AlGeP (11-20) (P3m1, trigonal), 7.8 Å thick film
functional: DFT (LDA)
calculated direct band gap: 0.622 eV

ZrSe2I2 (C2/m, monoclinic), sheet, layer count 1
functional: HSE06+D3
calculated direct band gap: 2.223 eV

Rb2TlBr3 (Immm), (010) surface, 10.1 Å film
functional: hybrid DFT (HSE06)
calculated direct band gap: 4.793 eV

ScKSeTe (R3m, rhombohedral)
functional: hybrid DFT (HSE06)
calculated direct band gap: 2.402 eV